DFT results

LaMo3O6 [P-1], temperature: 900, bands: hse06, carriers: electrons, doping: 19 by strained cells' stresses (r²SCAN) -> P-wave modulus M as provided to AMSET 269 GPa
zinc-blende GaP [F-43m], temperature: 300, bands: hse06, carriers: holes, doping: 19 by strained cells' stresses (r²SCAN) -> P-wave modulus M as provided to AMSET 165 GPa
Cu3Hg2Ga3Ge4Te16 [P-4] by strained cells' stresses (r²SCAN) -> P-wave modulus M as provided to AMSET 56 GPa
CdGe6Te7 [R3], temperature: 600, carriers: holes, doping: 19 by strained cells' stresses (r²SCAN+rVV10) -> P-wave modulus M as provided to AMSET 60 GPa
stishovite (SiO2) [P42/mnm], temperature: 300, bands: hse06, carriers: electrons, doping: 19 by strained cells' stresses (r²SCAN) -> P-wave modulus M as provided to AMSET 612 GPa
Cu2ZnO4 [I4_1/amd] by strained cells' stresses (r²SCAN+U) -> P-wave modulus M as provided to AMSET 152 GPa
Na2MgSi [P4/nmm] by strained cells' stresses (r²SCAN+rVV10) -> P-wave modulus M as provided to AMSET 66 GPa
Bi2TeS2 [R3m], temperature: 900, bands: hse06, carriers: holes, doping: 19 by strained cells' stresses (r²SCAN+rVV10) -> P-wave modulus M as provided to AMSET 62 GPa